According to DFT-r2SCAN, LaPdGa (#187) has an energy of formation of -0.88 eV/atom.
According to DFT-HSE06, Mg<sub>2</sub>Cd<sub>2</sub>S<sub>3</sub>Se (#25) has an energy of formation of -1.13 eV/atom.
At the DFT-HSE06 level, MoTa2Se3Te3 (P3m1) (remark: doubtful: it includes the strain energy of another functional's geometry) shows an energy of formation of -0.54 eV/atom.
According to PET-OMat-S (machine-learned potential), CsCrSe<sub>2</sub> (#166) has an energy of formation of -0.77 eV/atom.
According to DFT (LDA), ordered RbTe<sub>0.75</sub>Se<sub>0.25</sub> (#6) (remark: doubtful: it includes the strain energy of another functional's geometry) has an energy of formation of -0.85 eV/atom.
According to DFT-r2SCAN, SrCd<sub>4</sub>Ge<sub>3</sub> (#123) has an energy of formation of -0.19 eV/atom.
According to PET-OMat-S (machine-learned potential), V<sub>3</sub>MoCo<sub>3</sub>Al (#187) has an energy of formation of 0.01 eV/atom.
According to GAM, Fe<sub>2</sub>NiPdTe<sub>8</sub> (#12) (remark: doubtful: it includes the strain energy of another functional's geometry) has an energy of formation of 0.26 eV/atom.